First-principles data

We ran harmonic transition-state theory on rev-vdW-DF2 on the reaction (CH3)2NNH2* → N(CH3)2* + NH2* on Ir(111) precovered with 2.9 CH2CHCH2 per nm² (1.03 nm² cell) (remark: this method missed its lab check on clean surfaces' barriers; the layer rearranges into a higher form than its reference, and a lower one may exist; may be too fast, as any rise to the separated fragments isn't counted) and found that its log10 of the forward rate coefficient in s⁻¹ at 200 °C is 11.2, its log10 of the forward rate coefficient in s⁻¹ at 300 °C is 11.5 and its log10 of the forward rate coefficient in s⁻¹ at 400 °C is 11.7.
We ran harmonic transition-state theory on rev-vdW-DF2 on the reaction O3* → O2* + O* on Ru(0001) precovered with 2.9 PF3 per nm² (1.02 nm² cell) (remark: this method missed its lab check on clean surfaces' barriers; an adsorbed state may be short-lived; only a state on top of the layer, and a chemisorbed one may have been missed; it may split as it lands; no saddle was found on the path) and found that its log10 of the forward rate coefficient in s⁻¹ at 200 °C is 12.7, its log10 of the forward rate coefficient in s⁻¹ at 300 °C is 12.9 and its log10 of the forward rate coefficient in s⁻¹ at 400 °C is 13.1.
When the reaction SiH2N(C(CH3)(NCH3))(CH3)* → SiHN(C(CH3)(NCH3))(CH3)* + H* on Ni/Si-terminated NiSi(010) (axes b < a < c) is calculated with harmonic transition-state theory on r²SCAN+rVV10//rev-vdW-DF2 (remark: the same calculation in rev-vdW-DF2 missed its lab check on barriers; the surface itself rearranges; the saddle is mainly another motion than the bond's breaking), the log10 of the forward rate coefficient in s⁻¹ at 200 °C is 12.2, the log10 of the forward rate coefficient in s⁻¹ at 300 °C is 12.4, the log10 of the forward rate coefficient in s⁻¹ at 400 °C is 12.5 and the log10(k_rev/s⁻¹) at 300 °C, per site at unit coverages is 9.0.
When the reaction Ni(CH3CH(CH2)CH3)Cl* + H* → NiCl* + CH3CH(CH3)CH3* on Al-terminated NiAl(100) is calculated with harmonic transition-state theory on rev-vdW-DF2 (remark: this method missed its lab check on barriers), the log10 of the forward rate coefficient in s⁻¹ per surface site at 200 °C, for unit coverages of the reactants is 2.2, the log10 of the forward rate coefficient in s⁻¹ per surface site at 300 °C, for unit coverages of the reactants is 4.2, the log10 of the forward rate coefficient in s⁻¹ per surface site at 400 °C, for unit coverages of the reactants is 5.6 and the log10(k_rev/s⁻¹) at 300 °C, per site at unit coverages is 7.0.
We ran harmonic transition-state theory on optB88-vdW//rev-vdW-DF2 on the surface reaction (CH3)3CNH2_ads → CH3C(CH2)(CH3)NH2_ads + H_ads on Mo(110) with 8.0 × 10¹⁴ cm⁻² of preadsorbed Cl (periodic surface cell of 1.12 square nanometres) (remark: the same calculation in rev-vdW-DF2 missed its lab check on clean surfaces' barriers; the layer rearranges into a higher form than its reference, and a lower one may exist; the barrier may be too high, as the path starts above the reactants' lowest state; may be too fast, as any rise to the separated fragments isn't counted) and found that its log10 of the forward rate coefficient in s⁻¹ at 200 °C is -2.9, its log10 of the forward rate coefficient in s⁻¹ at 300 °C is -0.3 and its log10 of the forward rate coefficient in s⁻¹ at 400 °C is 1.5.
We ran harmonic transition-state theory on r²SCAN+rVV10//rev-vdW-DF2 on the ALD surface step H2O2* + Cl* → OOH* + HCl* on Rh(111) with 6.0 nm⁻² of preadsorbed Cl (periodic surface cell of 1.01 square nanometres) (remark: the same calculation in rev-vdW-DF2 missed its lab check on clean surfaces' barriers; an adsorbed state may be short-lived; only an estimate, as no saddle converged; the slab's lower magnetic state isn't used) and found that its log10 of the forward rate coefficient in s⁻¹ per surface site at 200 °C, for unit coverages of the reactants is 2.1, its log10 of the forward rate coefficient in s⁻¹ per surface site at 300 °C, for unit coverages of the reactants is 3.9, its log10 of the forward rate coefficient in s⁻¹ per surface site at 400 °C, for unit coverages of the reactants is 5.0 and its log10(k_rev/s⁻¹) at 300 °C, per site at unit coverages is 13.0.
We ran harmonic transition-state theory on RPBE//rev-vdW-DF2 on the reaction CHCHN* → C2H2* + N* on Co/Si-terminated CoSi2(110) and found that its log10 of the forward rate coefficient in s⁻¹ at 200 °C is -2.2, its log10 of the forward rate coefficient in s⁻¹ at 300 °C is 0.5, its log10 of the forward rate coefficient in s⁻¹ at 400 °C is 2.4 and its log10(k_rev/s⁻¹) at 300 °C, per site at unit coverages is 4.3.
When the Ti(CH3)Cl3* + H* → TiCl3* + CH4* step on C54-structured TiSi2(131) with Si/Ti termination, Miller indices referred to axes a < b < c is calculated with harmonic transition-state theory on optB88-vdW//rev-vdW-DF2 (remark: the same calculation in rev-vdW-DF2 missed its lab check on barriers), the log10 of the forward rate coefficient in s⁻¹ per surface site at 200 °C, for unit coverages of the reactants is 4.9, the log10 of the forward rate coefficient in s⁻¹ per surface site at 300 °C, for unit coverages of the reactants is 6.4, the log10 of the forward rate coefficient in s⁻¹ per surface site at 400 °C, for unit coverages of the reactants is 7.4 and the log10(k_rev/s⁻¹) at 300 °C, per site at unit coverages is -5.5.
When the surface reaction N(CH3)3* → CH3N(CH2)CH3* + H* over θ-CuAl2(101) (Al/Cu termination) is calculated with harmonic transition-state theory on rev-vdW-DF2 (remark: this method missed its lab check on barriers), the log10 of the forward rate coefficient in s⁻¹ at 200 °C is -2.4, the log10 of the forward rate coefficient in s⁻¹ at 300 °C is 0.2, the log10 of the forward rate coefficient in s⁻¹ at 400 °C is 2.1, the log10(k_rev/s⁻¹) at 300 °C, per site at unit coverages is 2.9 and the base-10 logarithm of the reactive sticking coefficient at 300 °C is -7.9.
When the elementary step RuCl2(CO)3* → RuCl2(CO)2* + CO* over the Al termination of RuAl(100) covered by an additional 14.9 Al atoms per nm² (periodic surface cell of 1.07 square nanometres) is calculated with harmonic transition-state theory on r²SCAN+rVV10//rev-vdW-DF2 (remark: the same calculation in rev-vdW-DF2 missed its lab check on clean surfaces' barriers; it may split as it lands; the layer is metastable; only an estimate, as no saddle converged; may be too fast, as any rise to the separated fragments isn't counted; further bonds break past the saddle), the log10 of the forward rate coefficient in s⁻¹ at 200 °C is 2.2, the log10 of the forward rate coefficient in s⁻¹ at 300 °C is 4.1 and the log10 of the forward rate coefficient in s⁻¹ at 400 °C is 5.4.
When NiCl2(ad) + Al(CH3CH(CH2)CH3)2(ad) → NiCl(ad) + Al(CH3CH(CH2)CH3)2Cl(ad) on Ni2Al3(10-11) (Al-terminated) is calculated with harmonic transition-state theory on RPBE//rev-vdW-DF2 (remark: a lower path, on which other bonds change too, may exist), the log10 of the forward rate coefficient in s⁻¹ per surface site at 200 °C, for unit coverages of the reactants is 4.6, the log10 of the forward rate coefficient in s⁻¹ per surface site at 300 °C, for unit coverages of the reactants is 6.1, the log10 of the forward rate coefficient in s⁻¹ per surface site at 400 °C, for unit coverages of the reactants is 7.1 and the log10(k_rev/s⁻¹) at 300 °C, per site at unit coverages is 6.6.
When the reaction C2* → 2 C* on Al/Cu-terminated η2-CuAl(001) (axes b < c < a) is calculated with harmonic transition-state theory on r²SCAN+rVV10//rev-vdW-DF2 (remark: the same calculation in rev-vdW-DF2 missed its lab check on barriers; the surface itself rearranges), the log10 of the forward rate coefficient in s⁻¹ at 200 °C is -18.1, the log10 of the forward rate coefficient in s⁻¹ at 300 °C is -12.7, the log10 of the forward rate coefficient in s⁻¹ at 400 °C is -8.9 and the log10(k_rev/s⁻¹) at 300 °C, per site at unit coverages is -2.6.
When Si2H6* → SiH3SiH2* + H* on tetragonal WSi2(112), Si-terminated, 4.8 CH3 nm⁻² precoverage (periodic surface cell of 1.24 square nanometres) is calculated with harmonic transition-state theory on RPBE//rev-vdW-DF2 (remark: the reactant is unbound in this method, so this means little), the log10 of the forward rate coefficient in s⁻¹ at 200 °C is -4.0, the log10 of the forward rate coefficient in s⁻¹ at 300 °C is -1.4 and the log10 of the forward rate coefficient in s⁻¹ at 400 °C is 0.4.
We ran harmonic transition-state theory on rev-vdW-DF2 on the reaction SiCl2F2* → SiCl2F* + F* on Si-terminated ZrSi2(021) (axes c < a < b) (remark: this method missed its lab check on barriers; DFT didn't follow the whole path) and found that its log10 of the forward rate coefficient in s⁻¹ at 200 °C is 6.2, its log10 of the forward rate coefficient in s⁻¹ at 300 °C is 7.1, its log10 of the forward rate coefficient in s⁻¹ at 400 °C is 7.8, its log10(k_rev/s⁻¹) at 300 °C, per site at unit coverages is -0.8 and its base-10 logarithm of the reactive sticking coefficient at 300 °C is -6.7.
We ran harmonic transition-state theory on RPBE//rev-vdW-DF2 on the reaction Al(N(CH3)2)Br2* → Al(N(CH3)2)Br* + Br* on Al-terminated D023-ZrAl3(110) and found that its log10 of the forward rate coefficient in s⁻¹ at 200 °C is 12.1, its log10 of the forward rate coefficient in s⁻¹ at 300 °C is 12.2, its log10 of the forward rate coefficient in s⁻¹ at 400 °C is 12.2, its log10(k_rev/s⁻¹) at 300 °C, per site at unit coverages is 9.7 and its base-10 logarithm of the reactive sticking coefficient at 300 °C is 0.0.
We ran harmonic transition-state theory on r²SCAN+rVV10//rev-vdW-DF2 on the splitting of Ni(CO)2* into Ni(CO)* and CO* on the silicon-terminated (111) face of NiSi2 already carrying 15.6 adsorbed nickel atoms per square nanometer (periodic surface cell of 1.15 square nanometres) (remark: the same calculation in rev-vdW-DF2 missed its lab check on clean surfaces' barriers) and found that its log10 of the forward rate coefficient in s⁻¹ at 200 °C is 5.3, its log10 of the forward rate coefficient in s⁻¹ at 300 °C is 6.6, its log10 of the forward rate coefficient in s⁻¹ at 400 °C is 7.5 and its log10(k_rev/s⁻¹) at 300 °C, per site at unit coverages is 7.6.
When the reaction HfH(NH2)CpCl2* → Hf(NH2)CpCl2* + H* on Hf/N-terminated HfN(100) is calculated with harmonic transition-state theory on RPBE//rev-vdW-DF2, the log10 of the forward rate coefficient in s⁻¹ at 200 °C is 2.9, the log10 of the forward rate coefficient in s⁻¹ at 300 °C is 4.6, the log10 of the forward rate coefficient in s⁻¹ at 400 °C is 5.9 and the log10(k_rev/s⁻¹) at 300 °C, per site at unit coverages is 8.7.